Calculated properties

compound; symmetry; system; functional; quadrupole coupling eQVzz/h of ¹¹⁵In [MHz]; net spin on the atom (in its Voronoi cell) [electrons]
bixbyite In2O3; Ia-3; complex formed by a nitrogen atom occupying an oxygen lattice site and the indium vacancy, charge 0, spin 1, on the In site with 6 O at a mean 2.19 Å, about C1 symmetry, nucleus: In with 5 O at 2.09 to 2.18 Å, 3.47 Å from the atom with the most spin; PBEsol on HSE06 geometries; 308; 0.013